AlCr2Se4 (Fd-3m), (100) surface, ending in half a plane of Al over Cr2Se4 by r2SCAN => workfunction 4.82 eV
(210) VCoP surface (Pnma), P termination above V by r2SCAN => workfunction 4.51 eV
Ca4Ag3Bi (R-3m), (01-18) surface, ending in Ag over Ca by r2SCAN => workfunction 3.00 eV
BaCa14Mg (Amm2), (001) surface, ending in 4 Ca over BaCa2Mg by r2SCAN => workfunction 2.85 eV